DFT results

According to one-shot HSE06 on r2SCAN+rVV10 orbitals and geometries, a free-standing (001) film of 8 cation layers cut from tetragonal (P42/nmc) Hf0.5Zr0.5O2 (indexed on a 3.6 × 3.6 × 5.2 Å cell, Hf and Zr in alternate planes, with 2 × (O replaced by 2 F) on each face per 26 Å² cell) (remark: this method missed its lab check; it may have no barrier to the lower form; only metastable; the k-mesh can miss a band edge) has an ionisation potential from the bulk valence band maximum at the higher-vacuum-level face of 9.51 eV and a bulk-referenced ionization potential on the side with the lower vacuum level of 9.47 eV. At the one-shot HSE06 on r2SCAN+rVV10 orbitals and geometries level, a polar o-phase (Pca21) ZrO$_2$ (001) film with 2 layers of metal ions and vacuum on both sides (polar along c, each face carrying 2 H$_2$O per 27 Å² surface cell) (remark: this method missed its lab check; it may have no barrier to the lower form; sensitive to the arrangement of H; only metastable; the k-mesh can miss a band edge) shows a depth of the bulk valence band maximum below the vacuum level of the positive polar face of 6.49 eV and a bulk-referenced ionization potential of the negatively polarized surface of 6.75 eV. At the r2SCAN+rVV10 level, a polar o-phase (Pca21) HfO$_2$ (001) film with 2 layers of metal ions and vacuum on both sides (polar along c, each face carrying 2 H$_2$O per 26 Å² surface cell) (remark: not checked against measurements; it may have no barrier to the lower form; sensitive to the arrangement of H; only metastable; the k-mesh can miss a band edge) shows an ionisation energy of the positively polarised face of 5.37 eV, an ionization potential of the negatively polarized surface of 5.76 eV, a depth of the conduction band minimum below the vacuum level of the positive polar face of 0.71 eV, an electron affinity (negative polarization face) of 1.10 eV and a calculated band gap E$_g$ (counting any surface states) of 4.65 eV.